r2SCAN+rVV10 shifted to the HSE06 gap gives AuF6Ir in P-1, no. 2 a refractive index (589 nm, 54° from c) of 2.65, a refractive index n at 30° from [100] (λ = 589 nm) of 1.81 and a refractive index (589 nm, 36° from c) of 4.22.

r2SCAN shifted to the HSE06 gap predicts that MgP2Si in Pna21, no. 33 has a refractive index at 589 nm for light polarized along a of 3.02, a RI at 589 nm (along b) of 2.97 and a c-axis refractive index at 589 nm of 3.02.

r2SCAN shifted to the HSE06 gap predicts that CaFS in Cmce, no. 64 has a refractive index at 589 nm for light polarized along a of 1.86, a RI at 589 nm (along b) of 2.20 and a c-axis refractive index at 589 nm of 2.21.

r2SCAN shifted to the HSE06 gap predicts that Rb3NpO4(OH)2·3H2O in C2/c, no. 15 has a refractive index n at 7° from [100] (λ = 589 nm) of 1.59, a RI at 589 nm (along b) of 1.70 and a refractive index n for 589 nm light polarised almost normal to the a–b plane of 1.74.

r2SCAN+rVV10 shifted to the HSE06 gap predicts that C8H5N4NaO4 in P-1, no. 2 has a refractive index n at 34° from [100] (λ = 589 nm) of 1.56, a 589 nm refractive index along an indicatrix axis inclined at 52° to b of 1.96 and a 589 nm refractive index along an indicatrix axis inclined at 41° to b of 2.69.

r2SCAN shifted to the HSE06 gap predicts that Mg9Si5 in R-3c, no. 167 has an ordinary index no at 589 nm (E ⊥ c) of 5.36 and a c-axis refractive index at 589 nm of 6.47.

r2SCAN shifted to the HSE06 gap predicts that B4CsH16Lu in I41/a, no. 88 has an ordinary index no at 589 nm (E ⊥ c) of 1.59 and a c-axis refractive index at 589 nm of 1.58.

r2SCAN shifted to the HSE06 gap predicts that ilmenite-type CaO3Sn has an ordinary index no at 589 nm (E ⊥ c) of 1.89 and a c-axis refractive index at 589 nm of 1.85.

r2SCAN+rVV10 shifted to the HSE06 gap gives C10H12Nd2O14 in P-1, no. 2 a refractive index n at 25° from [100] (λ = 589 nm) of 1.62, a 589 nm refractive index along an indicatrix axis inclined at 19° to b of 1.65 and a refractive index (589 nm, 28° from c) of 1.73.

r2SCAN+rVV10 shifted to the HSE06 gap gives KTlCu2Cl4 in I222 a refractive index at 589 nm for light polarized along a of 1.96, a RI at 589 nm (along b) of 1.97 and a c-axis refractive index at 589 nm of 1.98.

r2SCAN+rVV10 shifted to the HSE06 gap gives C11H9Cl2N3O5 in P-1, no. 2 a refractive index n at 44° from [100] (λ = 589 nm) of 1.55, a refractive index (589 nm, 24° from c) of 1.91 and a refractive index at 589 nm nearly normal to the ac plane of 2.04.

r2SCAN shifted to the HSE06 gap predicts that GeO2 in P1, no. 1 has a 589 nm refractive index along an indicatrix axis inclined at 24° to b of 1.59, a refractive index n at 21° from [100] (λ = 589 nm) of 1.60 and a refractive index (589 nm, 49° from c) of 1.61.

r2SCAN+rVV10 shifted to the HSE06 gap gives HgKS3Sb in C2/c, no. 15 a RI at 589 nm (along b) of 2.59, a refractive index (589 nm, 26° from c) of 2.72 and a refractive index n at 11° from [100] (λ = 589 nm) of 2.73.

r2SCAN+rVV10 shifted to the HSE06 gap gives P2Ra3S8 in P-3m1, no. 164 an ordinary index no at 589 nm (E ⊥ c) of 2.25 and a c-axis refractive index at 589 nm of 2.30.

r2SCAN shifted to the HSE06 gap gives PdPt3S6Tl2 in P-3m1, no. 164 an ordinary index no at 589 nm (E ⊥ c) of 2.68 and a c-axis refractive index at 589 nm of 2.71.

r2SCAN+rVV10 shifted to the HSE06 gap predicts that C18H17IO3 in P21, no. 4 has a RI at 589 nm (along b) of 1.72, a refractive index n at 40° from [100] (λ = 589 nm) of 1.79 and a refractive index (589 nm, 38° from c) of 2.01.